AuCu3-type LaPd3; r2SCAN (remark: doubtful); N(E) within ~0.4 eV of E_F 0.211 states/eV per atom